orthorhombic RhMg5Y in Cmcm, spin-orbit: if heavy by phonons alone in r2SCAN, at 300 K => phonon-limited resistivity at 300 K in r2SCAN, with any correction for spin-orbit coupling 17.87 μΩ cm, mean free path of electrons at 300 K in r2SCAN, with any correction for spin-orbit coupling 11.5 nm